First-principles data

Compound, Case, Method, Remark, Result
Si(100) 2×1 with both atoms of every dimer bearing one H, "etch step (*Si)SiI3 + I(g) → *Si• + SiI4(g) (I• breaking the last Si-Si back bond; once the site has reacted with 2 HI), lateral cell area of 1.18 nm²", HSE06-D3(BJ)//r²SCAN+rVV10, not checked against measurements; other bonds change too; without the halogen atom's spin-orbit coupling, reactant adsorption energy before reaction (negative means binding) -0.63 eV; reaction energy from the separated reactants to the separated products -0.52 eV
α-cristobalite SiO2(101) with a single-silanol density of 4.9 × 10^14 cm⁻², "etch step (*O)3Si(OH) + HI(g) → (*O)3SiI + H2O(g) (HI replacing OH), lateral cell area of 1.63 nm²", HSE06-D3(BJ)//r²SCAN+rVV10, not checked against measurements, "reactant adsorption energy before reaction (negative means binding) -0.36 eV; reaction energy from the separated reactants to the separated products 0.26 eV; ΔE_rxn (separated reactants → separated products, most favourable site found) 0.20 eV; ΔE_rxn (separated reactants → adsorbed products, before desorption) -0.29 eV; energy to desorb the gaseous product 0.55 eV"